First-principles data

Task: estimate the r2SCAN result for Os diffusion via vacancies in cubic RuSi [No. 221] (starting from an Os_Si–V_Si pair, whose minimum-energy arrangement puts Os on the Ru sublattice) (remark: this method missed its lab check; may not be converged with the cell's size).
Answer: activation energy for diffusion with a frozen-in vacancy concentration 1.58 eV

Task: estimate the PBEsol on r²SCAN geometries result for Ni diffusion via vacancies in tetragonal Ti2CN [No. 141] (ordered-alloy cell, substitutional defect at Ti as a complex with a Ti monovacancy) (remark: the same calculation in r2SCAN missed its lab check).
Answer: activation energy for diffusion with a frozen-in vacancy concentration 3.26 eV